First-principles data

| Crystal | Symmetry | Case | Method | Workfunction [eV] |
|---|---|---|---|---|
| KNbSe₂(0001) surface | P6₃/mmc | - | r2SCAN+rVV10 | 2.1 |
| Sb₂Sn₂Zn(0 1 5) surface | Imma | - | r2SCAN+rVV10 | 4.6 |
| MoO₇Pt₂(0 0 1) surface | P1̄ | - | DFT (r2SCAN) | 7.0 |
| CrLu₃Pr₃SbTe(0 1 0) surface | Pnnm | - | DFT (r2SCAN) | 3.2 |
| B20 FeGe(2 0 1) surface | P2₁3 | - | DFT (r2SCAN) | 4.7 |
| CdIn2PbAs4 | I-42m | (110) surface | r2SCAN+rVV10 | 4.7 |
| Au2ZnGa3 | P4/nmm | (102) surface | DFT (r2SCAN) | 4.4 |
| FeTe₂(1 0 0) surface | Pa3̄ | - | DFT (r2SCAN) | 4.6 |